Calculated properties

According to r2SCAN+SOC, Hg2PtCu3 (P-3m1, No. 164) has a ΔEf of 0.0 eV per atom.

At the DFT (r2SCAN) level, Cu2MnZrTe4 (Fmm2, No. 42) shows a ΔEf of -0.4 eV per atom.

According to r2SCAN+SOC, Y3ScHf4Ag4 (Cm, No. 8) (remark: doubtful: it includes the strain energy of another functional's geometry) has a ΔEf of -0.1 eV per atom.

At the r2SCAN+SOC level, AgCs2GaF6 (P-3m1) shows a ΔEf of -2.7 eV per atom.

According to PET-OMat-S (machine-learned potential), LaMnFePb2 (I-4m2, No. 119) (remark: not the ground state) has a ΔEf of 0.1 eV per atom.

At the rVV10 level, Au2In2Se3S (Pm, No. 6) shows a ΔEf of -0.3 eV per atom.

According to DFT (PBEsol), Ba2ZrMnO6 (Fm-3m, No. 225) (remark: not the ground state) has a ΔEf of -2.9 eV per atom.

At the vdW-DF3-opt1 level, Hf5Ru3 (P4/mmm, No. 123) shows a ΔEf of -0.6 eV per atom.